Task: estimate the LDA result for Re3MoS4Se4 (Pm).
Answer: electronic DOS in a window of about ±0.4 eV centered on the Fermi energy 0.385 states/eV per atom

Q: What does r2SCAN+SOC give for Ta2WC3 (C2/m, monoclinic)?
A: The electronic DOS in a window of about ±0.4 eV centered on the Fermi energy is 0.347 states/eV per atom.

Q: What does revTPSS give for WSMoO9 (P2/m, monoclinic) (remark: doubtful)?
A: The electronic DOS in a window of about ±0.4 eV centered on the Fermi energy is 0.143 states/eV per atom.

Task: estimate the PBEsol result for HfMoC (Pnma, orthorhombic).
Answer: electronic DOS in a window of about ±0.4 eV centered on the Fermi energy 0.515 states/eV per atom